Computed values

Formula & System & Method & Remark & Result \\
\hline
polar orthorhombic (Pca21) HfO$_2$ with La on 3.12% of the cation sites and Ta on 3.12% of the cation sites & no applied stress, random alloy modelled by one Hf$_{30}$LaTaO$_{64}$ SQS, single-domain, axis convention: 1 the longest axis, 3 parallel to P on the fluorite-referenced branch & r2SCAN+rVV10 & - & e33 (clamped-ion) 0.62 C m⁻²; internal-relaxation part of the piezoelectric stress coefficient e33 -2.13 C m⁻²; clamped-ion elastic stiffness constant c33 449 GPa \\
delta′-NbN & - & r2SCAN + Boltzmann transport with electron-phonon scattering & this method missed its lab check & phonon-limited electrical resistivity along a at 295 K 19.0 micro-ohm cm; phonon-limited electrical resistivity along c at 295 K 15.0 micro-ohm cm; phonon-limited electrical resistivity at 295 K from the direction-averaged conductivity 17.5 micro-ohm cm; electron mean free path at 295 K, ρλ/ρ$_{ph}$ 14.4 nm \\